First-principles data

| compound | space group | system | functional | result |
|---|---|---|---|---|
| Y8CoIr3Pd2 | No. 6 | - | HSE | calculated band gap Eg 0.00 eV |
| Sc3Ni7P4 | No. 12 | - | HSEsol | density of states within about 0.4 eV of the Fermi energy 0.414 states/eV per atom |
| BaGeAs2 | No. 122 | - | r²SCAN | electron effective mass m* 0.33 m0 |
| Na2S2O7 | No. 2 | neutral vacant oxygen site (Va(O)) (site 7 of 7), 44-site supercell, all Δμ = 0 relative to the elemental phases | r2SCAN+D3(BJ) | formation energy E_f 2.55 eV |